Calculated properties

Within HSE06 ΔSCF on r²SCAN geometries, the La_Zr–Cl_O complex in monoclinic ZrO2 (P21/c) (charge 0, on the O site with 3 Zr at 2.05 to 2.16 Å, atom: Cl with 3 Zr at 2.46 to 3.00 Å, 10 O at 2.60 to 3.13 Å and 1 La at 2.80 Å, part of the defect) (remark: such values missed their lab check, which had only other elements) is found to have a Cl 2p XPS chemical shift vs. Cl on the O site (q = +1) of -0.30 eV.
The Cl_O–Cl_O complex in cuprite Cu2O (charge 0, atom: Cl with 6 Cu at 2.33 to 2.75 Å and 1 O at 2.84 Å, part of the defect) was studied in HSE06 ΔSCF on r²SCAN geometries (remark: such values missed their lab check, which had only other elements), where its Cl 2p XPS chemical shift vs. Cl on the O site (q = +1) equals -3.41 eV.
The Li_Zn–Cl_Se complex in ZnSe (charge 0, atom: Cl with 1 Li at 2.46 Å and 3 Zn at 2.57 to 2.58 Å, part of the defect) was studied in HSE06 ΔSCF on r²SCAN geometries (remark: such values missed their lab check, which had only other elements), where its Cl 2p XPS chemical shift vs. Cl on the Se site (q = +1) equals -0.28 eV.
The Ta_Mo–Cl_S complex in 2H-MoS2 (P63/mmc) (2H polytype, at the measured lattice, charge 0, atom: Cl with 2 Mo at 2.47 Å, 1 Ta at 2.50 Å and 5 S at 3.17 to 3.19 Å, part of the defect) was studied in r²SCAN ΔSCF (remark: such values missed their lab check, which had only other elements), where its Cl 2p XPS chemical shift vs. Cl on the S site (q = +1) equals -0.42 eV, its initial-state Cl 2p binding-energy shift with respect to the Cl_S defect with charge +1 equals -0.51 eV and its final-state relaxation contribution to the Cl 2p BE shift (reference: Cl on the S sublattice at charge +1) equals 0.09 eV.